{"compound": "monoclinic SrPb5Te6", "space_group": "No. 12", "method": "DFT-r2SCAN", "electron band mass [m0]": 0.18}
{"compound": "monoclinic CaLaY2Te4", "space_group": "No. 10", "system": "uniaxially strained by +1.6% along [001], zero transverse strain", "method": "DFT-r2SCAN", "mean density of states in a window of roughly ±0.2 eV centred on EF [states/eV per atom]": 0.537, "energy relative to the unstrained structure [meV per atom]": 2.229, "uniaxial tensile stress (negative in compression) [GPa]": 1.395}
{"compound": "monoclinic Nb6Mo", "space_group": "No. 12", "method": "DFT (LDA)", "mean density of states in a window of roughly ±0.2 eV centred on EF [states/eV per atom]": 1.236}
{"compound": "rhombohedral ordered CuS0.5Te0.5", "space_group": "No. 160", "method": "SevenNet-l3i5 (machine-learned potential)", "elastic tensor component C44 [GPa]": 11.89, "Voigt-Reuss-Hill Poisson ratio ν_VRH": 0.419, "longitudinal sound speed in the polycrystalline material [km s⁻¹]": 3.853, "vt (polycrystal) [km s⁻¹]": 1.440, "θD^el [K]": 175.9}
{"compound": "SrOsFeSe6", "space_group": "P-31m", "method": "DFT-r2SCAN", "remark": "not the ground state; doubtful: the cells may differ in a second way, such as a distortion that only some of them made, so their differences needn't come from the stated change", "max. atomic spin moment ms [μB]": 2.510}
{"compound": "rhombohedral YAgSe2", "space_group": "No. 166", "method": "WC", "electron band mass [m0]": 0.80}
{"compound": "CuC2N3", "space_group": "Cmcm", "system": "+3.6% shear strain between [001] and [100]", "method": "HSE06+BSE", "exciton binding energy (lowest direct state) [eV]": 0.500, "reflectance (589 nm) [%]": 17.36, "real part of the complex refractive index at 589 nm": 2.429}
{"compound": "orthorhombic Sr4Ag3Sn", "space_group": "No. 25", "system": "(001) in-plane biaxial strain of +3%", "method": "DFT-r2SCAN", "calculated band gap [eV]": 0.0}